Compound	System	Theory	Remark	ΔEB(O 1s, initial state) with respect to the pristine-film O average [eV]	O 1s BE shift (initial state only, same atom, defective minus pristine) [eV]
indium zinc oxide (amorphous, 5 In per 1 Zn)	O atom (bonded to 4 In; 2.45 Å from the defect) at interstitial H (charge -1; as H on metal; nearest metals Zn at 1.7 Å, In at 1.9 Å, In at 2.3 Å, In at 3.1 Å and In at 3.4 Å)	r²SCAN	not checked against measurements; a learned potential made the glass; usually not the lowest form at this charge; without the cell's charged background, about 0.2 eV higher per unit of positive charge; with the core hole its sign may differ	-0.33	-0.15
amorphous 1:4:1 indium-gallium-zinc oxide	O atom (bonded to 1 In and 2 Ga; 3.31 Å from the defect) at an O vacancy holding one H (charge +1; as H on metal; the missing O was bonded to 3 Ga; nearest metals Ga at 1.8 Å, Ga at 2.0 Å, Ga at 2.5 Å, Ga at 3.4 Å and In at 3.6 Å)	r²SCAN	not checked against measurements; a learned potential made the glass; without the cell's charged background, about 0.2 eV higher per unit of positive charge; with the core hole its sign may differ	-0.17	0.18
amorphous 2:3:1 indium-gallium-zinc oxide	O atom (bonded to 1 Ga and 2 Zn; 3.96 Å from the defect) at an O vacancy (charge +2; the missing O was bonded to 1 In and 2 Ga; nearest metals Ga at 2.0 Å, In at 2.0 Å, Ga at 3.0 Å, Ga at 3.1 Å and Ga at 3.5 Å)	r²SCAN	not checked against measurements; a learned potential made the glass; without the cell's charged background, about 0.2 eV higher per unit of positive charge; with the core hole its sign may differ	-0.69	0.13
indium zinc oxide (amorphous, 1 In per 5 Zn)	O atom (bonded to 4 Zn; 3.26 Å from the defect) at an O vacancy holding one H (charge +1; as H on metal; the missing O was bonded to 4 Zn; nearest metals Zn at 1.9 Å, Zn at 1.9 Å, Zn at 2.1 Å, Zn at 2.6 Å and Zn at 3.2 Å)	r²SCAN	not checked against measurements; a learned potential made the glass; without the cell's charged background, about 0.2 eV higher per unit of positive charge; with the core hole its sign may differ	0.28	0.12